DFT results

| Crystal | Symmetry | Case | Functional | Remark | Result |
|---|---|---|---|---|---|
| first TS in the aqueous-phase, H3PO4-promoted hydrolysis of the Si-O bond of SiO2 modeled as the cluster Si(OSiH3)F2-OSiH3 | - | 3 further explicit waters, etchant at 1 mol/L, associative path; at this point: Si-O forms | B3LYP-D4/C-PCM | - | Si–O distance to the leaving group 1.617 Å; magnitude of the unstable-mode frequency 81 1/cm; length of the forming Si–O bond 2.160 Å; angle between the forming bond and the leaving-group bond 81 deg |
| Rh vacancy on Si-terminated B20 RhSi(111) | - | lowest-energy termination, no surface reconstruction | r²SCAN + transition-state theory with r²SCAN vibrations | this method missed its lab check on pure metals' adatoms; a lower path may exist; this ideal face wouldn't be stable in equilibrium | log10 of the single-defect diffusivity in cm² s⁻¹ at 300 °C -18.5; log10 of the surface diffusion coefficient for mass transport times layer thickness, δD_s in cm³/s, at 100 °C for the stoichiometric crystal -57.7; log10 of the surface diffusion coefficient for mass transport times layer thickness, δD_s in cm³/s, at 300 °C for the stoichiometric crystal -39.8; log10 of the surface diffusion coefficient for mass transport times layer thickness, δD_s in cm³/s, at 400 °C for the stoichiometric crystal -34.9 |
| splitting of an adsorbed N2H4 molecule into 2 NH2 adspecies on Ru(10-11) | - | - | rev-vdW-DF2 | - | N–N distance at the transition state (breaking bond) 1.82 Å; absolute value of the transition-state imaginary frequency, frozen slab 427 1/cm; net charge on the adsorbate at the saddle point (Bader partitioning) -0.07 e; ZPE difference between transition state and initial state -0.10 eV |
| a free-standing (110) film of 6 cation layers cut from tetragonal (P42/nmc) Hf0.5Zr0.5O2 | - | indexed on a 3.6 × 3.6 × 5.2 Å cell, Hf and Zr in alternate planes, with 1 NH3 taken up on each face per 26 Å² cell | HSE06 on r²SCAN+rVV10 geometries | not checked against measurements; it may have no barrier to the lower form; sensitive to the arrangement of H; only metastable; the k-mesh can miss a band edge | E_ea relative to the bulk conduction-band edge (mean of both sides) 1.48 eV |
| 3C-silicon carbide | F-43m | Rh(C), [defect] = 1×10²⁰ cm⁻³, q = +1, ignoring scattering from mobile carriers | r²SCAN + T-matrix and Boltzmann transport | this method missed its lab check on dopants that give free carriers; the defect's scattering is probably a little low | average defect scattering rate of 2 THz phonons from the force-constant difference alone 0.14 ns⁻¹; average defect scattering rate of 3 THz phonons from the force-constant difference alone 0.80 ns⁻¹; average defect scattering rate of 4 THz phonons from the force-constant difference alone 4.3 ns⁻¹; average defect scattering rate of 6 THz phonons from the force-constant difference alone 130 ns⁻¹; average defect scattering rate of 8 THz phonons from the force-constant difference alone 97 ns⁻¹; average defect scattering rate of 12 THz phonons from the force-constant difference alone 95 ns⁻¹ |
| rhombohedral Sb2Te3 | R-3m | Ge on Sb's site | HSE06 hybrid DFT | this method missed its lab check | highest stable charge state 0.00 e; lowest stable charge state -1 e |
| the gas-phase dissociation GaCl2I → GaCl2 + I | - | - | r²SCAN-D4//ωB97X-D3(BJ) | not checked against measurements | BDE(0 K) 2.87 eV |
| hydroxylated α-cristobalite SiO2(101) (single silanols, 4.9 OH/nm²) | - | band of the Si-Cl stretch of Cl bonded to Si (mixed with the skeletal bend at Si bonded to two C, Cl and O; one mode per cell) at the reacting site after the step O-H* + SiMe3Cl → O-SiMe2Cl* + CH4, lateral cell size 1.6 nm² | rev-vdW-DF2 | not checked against measurements; the product may have lower forms | IR intensity per cell from the dynamic dipole normal to the surface 0.0 km/mol |
| alpha-aluminium oxide | - | (V(O) + V(Al)) complex, charge state -1 | r2SCAN meta-GGA | such values missed their lab check | initial-state O 1s core-level binding-energy shift relative to the perfect crystal (single atom 2.3 Å from the defect center, lower value of the 2 inequivalent sites at that distance) -1.65 eV; O 1s BE shift vs. defect-free bulk in the initial-state approximation (single atom 2.3 Å from the defect centre, higher-valued of 2 environments at this distance) -1.39 eV; O 1s core-electron binding energy shift ΔCEBE referenced to defect-free bulk (initial-state model, mean of 2 atoms at a distance of 2.4 Å from the defect centre) -2.00 eV; defect-induced change in the 1s binding energy of one oxygen atom 2.6 Å from the center of the defect (initial-state model, relative to the perfect crystal) 0.19 eV; defect-induced change in the 1s binding energy of one oxygen atom 2.9 Å from the center of the defect (initial-state model, relative to the perfect crystal) -0.05 eV; initial-state O 1s core-level binding-energy shift relative to the perfect crystal (single atom 3.0 Å from the defect center, lower value of the 2 inequivalent sites at that distance) -1.80 eV |
| non-crystalline InGaZnO4 formed by cooling at 270 kelvin per picosecond | - | In atom (neighbours O at 2.10, 2.11, 2.12 and 2.27 Å; nearest metal In at 2.92 Å; 1.49 Å from the defect) at an O vacancy (charge +1; the missing O was bonded to 3 In and 1 Ga; nearest metals In at 1.5 Å, In at 2.1 Å, In at 2.4 Å, Ga at 2.8 Å and In at 3.6 Å) | HSE06 on r²SCAN geometries | not checked against measurements; a learned potential made the glass; this method's Ga and In couplings were 30 to 70% too small in two measured radicals; the isotropic part lacks core polarization; this form is never the stable one in HSE06 | a_iso(¹¹⁵In) 1176 MHz; principal value of A(¹¹⁵In) with the smallest magnitude 1141 MHz; ¹¹⁵In HFCC (intermediate-magnitude principal component) 1150 MHz; ¹¹⁵In hyperfine coupling tensor principal component (largest in magnitude) 1238 MHz |
| a-MoO3 with 4.1 OH/nm² (Mo native oxide model) | - | reaction O-H* + RuO4 → O* and (RuO4·H)*, lateral cell area: 1.46 nm² | r²SCAN+rVV10 | one patch of a glass that a learned potential made | H–O separation at the saddle point for the bond that forms 1.04 Å; O–H separation at the saddle point for the bond that breaks 1.52 Å; minimum possible magnitude of the transition state's imaginary frequency 49 1/cm |
| amorphous 4:1:1 indium-gallium-zinc oxide | - | O atom (bonded to 2 In, 1 Ga and 1 Zn; 3.34 Å from the defect) at interstitial H (charge -1; as a hydroxyl; nearest metals Zn at 2.3 Å, In at 2.5 Å, In at 2.6 Å, In at 2.6 Å and In at 2.8 Å) | r2SCAN meta-GGA | such values missed their lab check; a learned potential made the glass; it may ionize in a larger cell; metals trap two of the electrons, and in HSE06 such forms are almost never as stable as charge +1 | ¹⁷O QCC (C_Q) -2.23 MHz; asymmetry η_Q of the quadrupole coupling tensor 0.39 |
| monoclinic hafnium dioxide | - | N(i), total magnetic moment 0 μB for q = +1 and 1 μB for q = 0, metastable configuration at q = +1 | DD-r²SCAN + one-dimensional multiphonon theory with HSE06 coupling | a lower electronic state was found; one vibration describes it poorly; from an extrapolated curve; other routes probably dominate; such values missed their lab check badly, and real capture can be far faster | direct multiphonon-emission cross section for conduction-band electron capture at room temperature, q = +1 4.2e-17 cm² |
| the reaction AlH(N(CH3)2)2* → AlH(N(CH3)2)* + N(CH3)2* on Al-terminated Al3Ti(110) | - | - | r²SCAN+rVV10//rev-vdW-DF2 | the same calculation in rev-vdW-DF2 missed its lab check | transition-state energy relative to the adsorbed reactant 1.12 eV; E_a,app (from the gas-phase reactant) -1.95 eV |
| gas-phase fragmentation of the In(AsH3)⁻ anion to In⁻ + AsH3 | - | - | ωB97M-V//ωB97X-D3(BJ) | not checked against measurements; an atom's spin-orbit lowering may be too small | 0 K dissociation energy 0.08 eV |
| RhCl* + H* → Rh* + HCl* on Rh(111) | - | - | RPBE//rev-vdW-DF2 | this method puts whole depositions too far uphill | reaction energy at infinite separation of the adsorbed species 1.36 eV |
| amorphous In-Ga-Zn oxide (In:Ga:Zn = 3:1:2) | - | O atom (bonded to 3 In and 1 Ga at 2.02 to 2.22 Å), defect-free, quenched sample 3 | LAK on r²SCAN geometries | such values missed their lab check; a learned potential made the glass | ¹⁷O QCC (C_Q) -1.59 MHz |
| Si(100)-(2×1):H with one H per dimer atom | - | etch step (*Si)2(*SiH)Si(OH) + H2O(g) + NH3(g) → (*Si)(*SiH)Si(OH)2 + *SiH + NH3(g) (H2O breaking the Si-Si back bond, with NH3 as the proton's relay), periodic slab with a lateral area of 1.18 nm² | RPBE//r²SCAN+rVV10 | r2SCAN+rVV10 missed its lab check on barriers; a higher saddle may lie on the way; the saddle covers only a later part of the step; the saddle covers only part of the step | reverse activation barrier with respect to the adsorbed final state 1.35 eV |
| the reaction AlH2(N(CH3)3)* → AlH(N(CH3)3)* + H* on Co(0001) | - | - | optB88-vdW//rev-vdW-DF2 | the same calculation in rev-vdW-DF2 missed its lab check | transition-state energy relative to the adsorbed reactant 0.07 eV |
| t-ZrO2:Ba (P42/nmc) with 3.12% Ba on the cation sublattice and 1.56% charge-compensating V_O on the O sublattice | - | epitaxial constraint: polar phase (001), biaxial strain -3%, orientation of lowest energy for this phase, 1 SQS, Zr31BaO63 | DFT-LDA | not checked against measurements | smallest pseudocubic lattice constant 4.867 Å; median of the three pseudocubic lattice parameters 5.075 Å; largest pseudocubic lattice parameter 5.184 Å |
| amorphous 2:2:1 indium-gallium-zinc oxide | - | In atom (bonded to 5 O at 2.04 to 2.15 Å), defect-free, melt-quenched sample 8 | HSE06 on r²SCAN geometries | such values missed their lab check, which had only other elements; a learned potential made the glass | ¹¹⁵In NQCC (C_Q) 154 MHz |
| the reaction cyclo[C(CCH)CHCHCHCH]* → cyclo[C(CCH)CCHCHCH]* + H* on Al/Ir-terminated IrAl(110) | - | - | rev-vdW-DF2 | - | carbon-hydrogen distance in the activated complex (bond being broken) 1.53 Å; absolute value of the transition-state imaginary frequency, frozen slab 822 1/cm; net charge on the adsorbate at the saddle point (Bader partitioning) -1.38 e; ZPE difference between transition state and initial state -0.15 eV |
| the gas-phase dissociation PO⁺ → P + O⁺ | - | - | ωB97M-V//ωB97X-D3(BJ) | not checked against measurements; unsure, as CCSD(T) disagrees | 0 K dissociation energy 11.72 eV |
| C2H5* → CH3* + CH2* on hex. MoSi2(10-11) (Si-term.) | - | - | RPBE//rev-vdW-DF2 | - | transition-state energy relative to the adsorbed reactant 2.13 eV |
| amorphous 5:1:6 indium-gallium-zinc oxide | - | O atom (of a hydroxyl; neighbours In at 2.15 Å (which has 5 O), In at 2.20 Å (6 O), Zn at 2.27 Å (5 O); H at 0.973 Å; 0.97 Å from the defect) at interstitial H (charge +1; as a hydroxyl; nearest metals Zn at 2.3 Å, In at 2.4 Å, In at 2.5 Å, Zn at 2.6 Å and In at 3.0 Å), convolved with a 1 eV broadening function, energies calibrated on the observed peak of ZnO | r²SCAN with half a core hole | such values missed their lab check; a learned potential made the glass | E_onset (O K-edge, σ = 0.25 Mb) 533.51 eV; intensity-weighted mean energy of the O K-edge absorption (528–548 eV) 539.80 eV; position of the 1st of 2 absorption peaks at the O K edge 537.1 eV; O K-edge XAS peak position (peak 2 of 2) 539.4 eV |
| one bismuth atom on a free-standing, defect-free graphene sheet | - | adsorbed state, relaxed | r²SCAN+rVV10 | - | q_Bader(Bi) 0.03 e; μ_Bi (Hirshfeld) 2.84 Bohr magnetons; total magnetic moment 3 Bohr magnetons; shortest Bi-C distance 3.63 Å |
| one Br atom on free-standing monolayer h-BN with a divacancy | - | - | HSE06-D3(BJ) on r²SCAN+rVV10 geometries | r2SCAN+rVV10 missed the one such barrier measured; bonds of the sheet break open; only between two bound sites, not for getting free; leaving the opening costs more; partly strain, at r2SCAN+rVV10's lattice constant | permeation barrier across the sheet relative to the landing site 0.77 eV |
| the gas-phase dissociative ionization e⁻ + ZnEt(iPr) → Zn(iPr)⁺ + C2H5 + 2 e⁻ | - | - | r²SCAN-D4//ωB97X-D3(BJ) | not checked against measurements | thermodynamic threshold energy at 0 K 9.30 eV |
| the gas-phase reaction HfCp2Cl2 + SiF(OH)(OSiH3)2 → Hf(OSiF(OSiH3)2)CpCl2 + CpH | - | second reactant: a molecular model of a silanol beside a fluoride; surface modeled: silica | r²SCAN-D4//ωB97X-D3(BJ) | not checked against measurements | enthalpy change of the reaction at 298 K -29.0 kJ/mol |
| lone Co ad-atom on Os(0001) | - | - | r²SCAN+rVV10 | - | d_TS(ad–Os), shortest, lowest-barrier hop 2.39 Å; vertical distance above the clean surface's outermost atom at the saddle of the minimum-barrier hop 1.92 Å; q_Bader(TS), lowest-barrier hop 0.32 e; abs(m_s) of the adatom from Hirshfeld partitioning, saddle point of the lowest-barrier hop 2.15 Bohr magnetons |
| pristine Mo(110) | - | reaction C6H17N2Si* + H2 → SiMe2(NMe2)2 + H* at a full inhibitor layer of bis(dimethylamino)dimethylsilane (bound by SiMe2(NMe2)2 → SiC6H17N2* + ½ H2; 2.0 per nm²), 1.54 nm² surface unit cell, gas-phase pressure of 10 Pa | transition-state theory on optB88-vdW//r²SCAN+rVV10 | r2SCAN+rVV10 missed its lab check on layers' densities and losses; a barrierless path may exist; a higher saddle may lie on the way | base-10 logarithm of the reverse rate coefficient in s⁻¹ at 250 °C 9.8; log10 of the reactive uptake coefficient at 250 °C -3.1 |
| single Mg_Ir defect on a site 2.2 Å under the stepped (211) surface of Ir | - | - | r²SCAN+rVV10 on rescaled rev-vdW-DF2 geometries | the same calculation in rev-vdW-DF2 missed its lab check on pure metals | Mg-for-Ir substitution energy vs. solid magnesium and iridium -1.25 eV; segregation energy E_seg with respect to the same type of site at a depth of 4.6 Å (negative if this site is favoured) -0.63 eV |